First-principles data

- Mo$_2$N$_6$Sr$_3$ [Imm2]: HSE06 hybrid DFT calculated band gap 2.0 eV
- AgCu2IrCl8 [P-1]: r2SCAN+U plasma frequency 0.97 eV, rms Fermi velocity 1.23 ×10⁵ m/s, resistivity times mean free path 68.5 ×10⁻¹⁶ Ω m², lowest plasma frequency 0.68 eV, highest plasma frequency 1.27 eV, resistivity times mean free path along best axis 41.4 ×10⁻¹⁶ Ω m²
- La$_2$Se$_3$Sr [P$\bar{3}$m1]: r2SCAN+rVV10 formation energy -2.3 eV per atom
- AlCu$_3$Y$_2$ [Fmmm]: r2SCAN meta-GGA absorption of a small sphere in water (400 to 700 nm) 37 μm²/μm³, absorption of a small sphere in water (700 to 1350 nm) 3.7 μm²/μm³
- K$_2$O$_{12}$Os$_3$Rh [R$\bar{3}$m]: r2SCAN meta-GGA states at Fermi level with spin-orbit coupling 0.40 per eV per atom, cohesive energy with spin-orbit coupling 4.84 eV/atom
- C$_2$H$_2$BrN$_3$Zn [P2$_1$/c]: r2SCAN + spin-orbit coupling valence spin splitting 0.00 meV, valence spin splitting coefficient α 0.00 eV Å, conduction spin splitting 0.00 meV, conduction spin splitting coefficient α 0.00 eV Å
- CaIn$_2$O$_8$Si$_2$ [P2$_1$/c]: r2SCAN meta-GGA shear modulus 33.5 GPa, Young's modulus 88.3 GPa, Poisson ratio 0.32, density 4.01 g/cm³, hydrostatic bulk modulus 79.5 GPa, universal anisotropy index 0.58
- Be$_2$N$_3$P [Cmc2$_1$]: r2SCAN shifted to the HSE06 gap refractive index at long wavelengths 2.05, electronic permittivity 4.19, refractive index at 589 nm 2.07, birefringence at long wavelengths 0.038, birefringence at 589 nm 0.041, Abbe number 60
- HfNiRhIr [Pmmm]: r2SCAN meta-GGA quadrupole coupling size (Ni) 3.14 MHz, highest NQR line (Ni) 1.69 MHz, field gradient Vzz (Rh) -5.32 ×10²¹ V/m², field gradient's asymmetry (Rh) 0.81
- Ir$_3$Rh$_2$V$_3$ [Immm]: r2SCAN meta-GGA states at the Fermi level per eV per atom of its element (V 3d) 1.01, states at the Fermi level per eV per atom of its element (Rh 4d) 0.47, states at the Fermi level per eV per atom of its element (Ir 5d) 0.49
- AlCo$_4$Fe$_2$Si [R$\bar{3}$m]: r2SCAN meta-GGA shear modulus 125 GPa, Young's modulus 314 GPa, Poisson ratio 0.26, density 7.50 g/cm³, hydrostatic bulk modulus 219 GPa, universal anisotropy index 0.55
- Ce$_2$MgNi$_2$ [P4/mbm]: r2SCAN meta-GGA unscreened plasma energy of free electrons 2.68 eV, lowest plasmon 12.77 eV, plasmonic quality −ε1/ε2 at 633 nm 0.03, sunlight absorbed by an opaque piece 40 %, daylight through a 10 nm film 23 %, width of hyperbolic range 0.00 eV
- AsNaSe$_3$Zn [P2$_1$/m]: r2SCAN+rVV10 formation energy -0.6 eV per atom
- MgO$_{15}$V$_6$ [Cm]: r2SCAN+U magnetisation 0.087 T, spin polarisation at Fermi level 100 %
- Ba$_4$MoO$_{12}$Sn$_3$ [I4/mmm]: r2SCAN+U mean spins with what they induce (Mo) 2 μB
- CeCs$_3$La$_2$Se$_6$ [C2/m]: HSE06 hybrid DFT calculated band gap 2.9 eV
- BaCaRhSr$_2$ [P4/mmm]: r2SCAN meta-GGA mean Bader charge (Ba) 0.47 e, mean Bader charge (Sr) 0.99 e, mean Bader charge (Ca) 0.93 e, mean Bader charge (Rh) -3.24 e
- C$_{22}$H$_{24}$N$_4$O$_8$ [P$\bar{1}$]: r2SCAN+rVV10 formation energy -0.4 eV per atom
- Cs2NaFeH6 [P-3m1]: r2SCAN meta-GGA electron effective mass 6.10 electron masses
- FePaF6 [Immm]: HSE06 hybrid DFT calculated band gap 3.6 eV
- Au$_2$K$_2$P$_2$Se$_6$ [C2/m]: r2SCAN+rVV10 hole mass (along b) 0.50 m_e, hole mass (at 4° from [10−1]) 1.4 m_e, hole mass (at 21° from the normal to the ab plane) 2.2 m_e
- BaTiSi2O7 [C2]: r2SCAN meta-GGA electron mass (at 11° from [101]) 12 m_e, electron mass (at 12° from [10−1]) 22 m_e, electron mass (along b) 49 m_e
- C$_4$H$_8$Br$_4$O$_2$Sn [Pbcn]: r2SCAN+rVV10 distance to the next valence band 0.00 eV
- BaRh6Si4 [P-6m2]: r2SCAN meta-GGA calculated band gap 0.0 eV